At the HSE06 on r2SCAN geometries level, an O atom (bonded to 1 In, 1 Ga and 2 Zn; 3.35 Å from the defect) at an O vacancy (charge +2; the missing O was bonded to 1 Ga and 2 Zn; nearest metals Zn at 2.2 Å, Ga at 2.5 Å, Zn at 2.8 Å, Ga at 3.1 Å and Ga at 3.5 Å) in amorphous InGaZnO4 (remark: such values missed their lab check; a learned potential made the glass) shows a quadrupole coupling C_Q of ¹⁷O of 4.85 MHz.